2H-NbSe2 (P63/mmc) / r2SCAN+rVV10 (remark: the magnetic order is undecided) / largest local moment: 0.55 μ_B / μ_0M: 0.15 T / absolute DOS spin polarization at E_F: 58 % / energy of the lowest non-ferromagnetic order relative to the ferromagnetic state: 1 meV per magnetic atom
NbVF6 (P1) / r2SCAN+U / largest local moment: 2.17 μ_B / μ_0M: 0.40 T / energy of the lowest non-ferromagnetic order relative to the ferromagnetic state: 1.9 meV per magnetic atom
RbYV2O6 (P4/mmm) / r2SCAN+U / largest local moment: 0.71 μ_B / μ_0M: 0.00 T / energy of the lowest non-ferromagnetic order relative to the ferromagnetic state: -20 meV per magnetic atom
Hg3FeF6 (R32) / r2SCAN+U / largest local moment: 4.00 μ_B / μ_0M: 0.00 T / energy of the lowest non-ferromagnetic order relative to the ferromagnetic state: -3 meV per magnetic atom
MnF3 (Immm) / r2SCAN+U (remark: the magnetic order is undecided) / largest local moment: 3.46 μ_B / μ_0M: 0.94 T / absolute DOS spin polarization at E_F: 100 % / energy of the lowest non-ferromagnetic order relative to the ferromagnetic state: 0.0 meV per magnetic atom; vs experiment: MnF3 (monoclinic, C2/c): ordered moment = 4 μB (for Mn, 4.2 K)
Ca2TaVO6 (P21/m) / r2SCAN+U / largest local moment: 1.52 μ_B / μ_0M: 0.00 T / energy of the lowest non-ferromagnetic order relative to the ferromagnetic state: -5 meV per magnetic atom
Tl2CrNbCl6 (C2/m) / r2SCAN meta-GGA / largest local moment: 3.29 μ_B / μ_0M: 0.00 T / energy of the lowest non-ferromagnetic order relative to the ferromagnetic state: -235 meV per magnetic atom
KPd2F5 (Imma) / r2SCAN meta-GGA / largest local moment: 1.36 μ_B / μ_0M: 0.00 T / energy of the lowest non-ferromagnetic order relative to the ferromagnetic state: -7 meV per magnetic atom
FeP (P42/mmc) / DFT (PBE) / largest local moment: 0.86 μ_B / μ_0M: 0.00 T / absolute DOS spin polarization at E_F: 0.0 % / energy of the lowest non-ferromagnetic order relative to the ferromagnetic state: -16 meV per magnetic atom; vs experiment: FeP (MnP type, Pnma): ordered moment = 0.41 μB (for Fe, double helix)
KOsO2Cl2 (C2221) / r2SCAN meta-GGA / largest local moment: 0.72 μ_B / μ_0M: 0.00 T / absolute DOS spin polarization at E_F: 0.0 % / energy of the lowest non-ferromagnetic order relative to the ferromagnetic state: -35 meV per magnetic atom
MnFe2S4 (I-42m) / r2SCAN+rVV10 / largest local moment: 4.00 μ_B / μ_0M: 0.00 T / energy of the lowest non-ferromagnetic order relative to the ferromagnetic state: -461 meV per magnetic atom
Hf5TaGa4 (P4/m) / r2SCAN meta-GGA / largest local moment: 0.10 μ_B / μ_0M: 0.03 T / absolute DOS spin polarization at E_F: 5 % / energy of the lowest non-ferromagnetic order relative to the ferromagnetic state: 1.6 meV per magnetic atom
Co3H (Immm) / r2SCAN meta-GGA / largest local moment: 1.76 μ_B / μ_0M: 1.76 T / absolute DOS spin polarization at E_F: 79 % / energy of the lowest non-ferromagnetic order relative to the ferromagnetic state: 172 meV per magnetic atom
Co3Hf3SbTe3 (R3m) / r2SCAN+rVV10 / largest local moment: 0.39 μ_B / μ_0M: 0.00 T / absolute DOS spin polarization at E_F: 80 %
CoFe2O4 (P4122) / r2SCAN+U / largest local moment: 3.94 μ_B / μ_0M: 0.47 T / energy of the lowest non-ferromagnetic order relative to the ferromagnetic state: -207 meV per magnetic atom; vs experiment: CoFe2O4 (spinel, Fd-3m): saturation magnetisation = 0.53 T (300 K)
NaCuNiF6 (P-31c) / r2SCAN+U (remark: the magnetic order is undecided) / largest local moment: 1.77 μ_B / μ_0M: 0.00 T / energy of the lowest non-ferromagnetic order relative to the ferromagnetic state: 0.0 meV per magnetic atom
KFeCoAs2 (P21/m) / r2SCAN meta-GGA / largest local moment: 2.82 μ_B / μ_0M: 0.00 T / absolute DOS spin polarization at E_F: 0.0 %
MoF3 (Pnma) / r2SCAN meta-GGA / largest local moment: 1.18 μ_B / μ_0M: 0.00 T; vs experiment: MoF3 (distorted ReO3 type, R-3c): ordered moment = 3 μB (for Mo)
LiCuMn2O8(O2) (P1) / DFT (PBE) / largest local moment: 0.56 μ_B / μ_0M: 0.08 T / energy of the lowest non-ferromagnetic order relative to the ferromagnetic state: 0.0 meV per magnetic atom
SrLaCuCoO5 (Pmm2) / r2SCAN meta-GGA / largest local moment: 2.57 μ_B / μ_0M: 0.00 T / energy of the lowest non-ferromagnetic order relative to the ferromagnetic state: -109 meV per magnetic atom
Ruddlesden-Popper Sr3Co2O7 / r2SCAN meta-GGA (remark: the magnetic order is undecided) / largest local moment: 1.86 μ_B / μ_0M: 0.00 T / absolute DOS spin polarization at E_F: 0.0 % / energy of the lowest non-ferromagnetic order relative to the ferromagnetic state: -1 meV per magnetic atom
Mn4AsCl5 (Imma) / r2SCAN+U+rVV10 / largest local moment: 4.27 μ_B / μ_0M: 0.00 T / energy of the lowest non-ferromagnetic order relative to the ferromagnetic state: -166 meV per magnetic atom
GdPb3 (Pm-3m) / DFT (PBE) / largest local moment: 6.95 μ_B / μ_0M: 0.00 T / absolute DOS spin polarization at E_F: 0.0 % / energy of the lowest non-ferromagnetic order relative to the ferromagnetic state: -13 meV per magnetic atom
Sm2Tc2O6N (I41md) / r2SCAN meta-GGA (remark: 4f moments left out) / largest local moment: 0.73 μ_B / μ_0M: 0.00 T / absolute DOS spin polarization at E_F: 0.0 % / energy of the lowest non-ferromagnetic order relative to the ferromagnetic state: -52.9 meV per magnetic atom